r²SCAN+rVV10 run on amorphous Al2O3 with 7.2 OH per nm², reaction [CH3S]* + Mo(CO)6 → [CH3S]Mo(CO)5* + CO at a full inhibitor layer of methanethiol (bound by MeSH + OH* → CH3S* + H2O; 4.5 per nm²), less one molecule per cell,, 1.11 nm² cell (remark: not checked against measurements; an unconfirmed saddle; one patch of a glass that a learned potential made; the slab has a lower form) finished: ΔE_TS (vs. separated reactants) = 0.35 eV, activation barrier relative to the adsorbed state = 1.07 eV
HSE06 on r²SCAN+rVV10 geometries run on w-AlN:B with B at 8.33% of cation sites, (0001) film at +2% biaxial strain, one quasi-random Al44B4N48 cell, lowest unconstrained path found for polarization reversal in 48 formula units finished: theoretical bandgap (at the transition state) = 4.94 eV
DFT (r2SCAN) run on In-Ga-Zn oxide (amorphous, 3:2:1 metal atomic ratio), O atom (neighbours Ga at 1.84 Å (which has 4 O), Zn at 1.96 Å (4 O), In at 2.04 Å (4 O); 2.72 Å from the defect) at an O vacancy (charge +2; the missing O was bonded to 2 In and 1 Zn; nearest metals In at 2.3 Å, In at 2.6 Å, Zn at 2.8 Å, Ga at 2.9 Å and Ga at 3.4 Å) (remark: such values missed their lab check; a learned potential made the glass) finished: ¹⁷O quadrupole coupling constant (C_Q) = 4.27 MHz, η_Q = 0.57
scalar-relativistic Hartree-Fock run on an isolated pair of neutral Li and Si atoms, lowest electronic state found, spin-unrestricted (remark: unlike r2SCAN's) finished: net number of unpaired electrons at 0.4 Å = 3, net number of unpaired electrons at 0.45 Å = 3
HSE06 on r²SCAN+rVV10 geometries run on a free-standing (110) film of 8 cation layers cut from zinc blende (F-43m) ZnO, indexed on a 4.5 × 4.5 × 4.5 Å cell, bare (remark: this method missed its lab check; the k-mesh can miss a band edge) finished: E_vac − E_VBM(bulk) averaged over both surfaces = 7.03 eV
RPBE on rescaled r²SCAN geometries run on Ag (silver) [Fm-3m, no. 225], free-standing wire, 0.78 nm across and running along [110],, 8 atoms per repeat finished: density of states at the Fermi level = 0.294 states/(eV atom)
RPBE ΔSCF on r²SCAN+rVV10 geometries run on uncovered (111) face of rhodium, O atom (in OS; bonded to S) of reacted SOCl2 (split into OS (on Rh) and 2 × Cl (on Rh)), coverage 1.01 per nm² (remark: not checked against measurements; other products may be lower) finished: O 1s binding energy shift relative to O bonded to S in gas-phase SOCl2 (work function of the adsorbate-free surface added) = -4.13 eV
DFT-PBEsol run on Ta(110)-supported In3 cluster, unreacted with the surface (remark: the same calculation in r2SCAN+rVV10 missed its lab check) finished: energy of the heaped or upright form less the flat-lying form = 1.08 eV
RPBE run on Heusler Cu2HfAl [Fm-3m] (remark: not checked against measurements) finished: electron-phonon coupling constant λ = 0.322, transport lambda from the Eliashberg transport spectral function, 2∫α²_trF(ω)/ω dω = 0.363, logarithmic average phonon frequency ω_log = 11.7 meV
HISS run on V_O defect in the interface region of a-HfO2 on a-SiO2, 2.7 Å into the amorphous HfO2 from interface 1, at a site bonded to 3 Hf (remark: one site in one model; not converged with the cell's size; the same calculation in HSE06 missed its lab check) finished: thermodynamic charge-state transition energy (+1/0) measured from the valence band top of amorphous HfO2 = 5.06 eV
ωB97M-V//ωB97X-D3(BJ) run on gaseous IrH2F, name: fluorodihydridoiridium finished: energy change on structural relaxation of the cation after vertical ionization = -0.25 eV, E(anion, optimized) − E(anion, neutral geometry) = -1.14 eV
HSE06-D3(BJ)//r²SCAN+rVV10 run on clean AlAs (110), reaction Sn (adatom) + Al (top layer) → Sn (top layer) + Al (adatom) (an adatom's exchange into the top layer), 1.36 nm² cell (remark: not checked against measurements; a structure isn't fully relaxed) finished: energy barrier = 1.61 eV, reverse barrier = 1.00 eV
DD-r²SCAN run on alpha-quartz silica, Cu(i), net spin 1 μB at charge 0 and 0 μB at charge -1, in a metastable form at charge 0 (remark: one charge is never the lowest (negative U); such values missed their lab check) finished: Franck–Condon relaxation energy in charge state 0 after a vertical transition from charge state -1 = 1.17 eV, dimensionless Huang–Rhys coupling constant S for the defect relaxing in charge state 0 from its charge -1 geometry = 38, effective phonon frequency ħΩ for charge state 0 in the 0/-1 configuration coordinate diagram = 24 meV, Franck–Condon relaxation energy in charge state -1 after a vertical transition from charge state 0 = 1.34 eV, dimensionless Huang–Rhys coupling constant S for the defect relaxing in charge state -1 from its charge 0 geometry = 44, effective phonon frequency ħΩ for charge state -1 in the 0/-1 configuration coordinate diagram = 24 meV
RPBE//r²SCAN+rVV10 run on slab of Si(111) whose top-layer atoms are each capped with one H, etch step (*Si)GeH2F + HCl(g) → *SiH + GeH2ClF(g) (HCl breaking the last Ge-Si back bond), 1.15 nm² cell (remark: r2SCAN+rVV10 missed its lab check on barriers) finished: E_a (from the adsorbed state) = 1.76 eV, transition state energy E_TS referenced to the free reactants = 1.70 eV, activation energy of the reverse reaction starting from the adsorbed products = 2.07 eV
HISS run on O-site N in amorphous Ga-Zn mixed oxide ([Ga]:[Zn] = 5:1), at an O site originally bonded to Ga at 1.80 Å, Ga at 1.83 Å, Zn at 2.03 Å (remark: a learned potential made the glass; not checked against measurements, and a related check on crystals missed; one site in one model) finished: E_c − ε(+/-) = 1.86 eV, ε(+/-) − E_v = 2.59 eV
RPBE run on Co [Fm-3m], O trapped at a vacancy, ferromagnetic, O next to 5 Co (remark: not checked against measurements) finished: E_b of interstitial O to the vacancy (no ZPE, E_b > 0 for attraction) = 0.99 eV, interstitial O–vacancy binding energy including zero-point energy (positive = attractive) = 0.99 eV